Calculated properties

Q: What does LC-ωPBE-D3(BJ)/SMD//B3LYP-D4 give for the aqueous-phase hydrolysis of the Si-O linkage by H₃O⁺ in the Si(OSiH₃)₂F-OSiH₃ cluster representing SiO₂ (3 further explicit waters, etchant at 1 mol/L, an alternative to the lowest path found, associative path) (remark: this method missed its lab check; probably too high, as the hydronium must stay beside the bond)?
A: The Gibbs free energy of activation ΔG‡ at 25 °C for the greatest climb from the reactants or any previously reached minimum is 90.0 kJ mol⁻¹.